amorphous In-Ga oxide (In:Ga = 2:1), In atom (bonded to 6 O at 2.13 to 2.38 Å), defect-free, quenched sample 3 by r2SCAN with semicore states (remark: such values missed their lab check, which had only other elements; a learned potential made the glass) -> C_Q (e²qQ/h) of ¹¹⁵In -91 MHz
amorphous In-Zn-O with In:Zn = 2:1, In atom (bonded to 6 O at 2.09 to 2.33 Å), quenched, defect-free, sample ID 3 by r2SCAN with semicore states (remark: such values missed their lab check, which had only other elements; a learned potential made the glass) -> C_Q (e²qQ/h) of ¹¹⁵In 199 MHz
amorphous In-Zn-O with In:Zn = 5:1, In atom (bonded to 5 O at 2.07 to 2.21 Å), quenched, defect-free, sample ID 7 by LAK on r2SCAN geometries (remark: such values missed their lab check, which had only other elements; a learned potential made the glass) -> C_Q (e²qQ/h) of ¹¹⁵In 196 MHz